{"compound": "intermetallic Sr₂AgCd", "space_group": "P2₁/m, monoclinic", "method": "HSE06", "atomic volume [A^3/atom]": 35}
{"compound": "C₁₀H₆O₆", "space_group": "C2/c, monoclinic", "system": "external pressure of 6 GPa", "method": "DD-PBE0", "calculated smallest direct gap [eV]": 4.010}